DFT results

Pt3Se4Te2 [Cm, monoclinic], at a pressure of 1.5 GPa / HSE06+D3(BJ) / DOS within ~0.2 eV of EF 0.199 states/eV per atom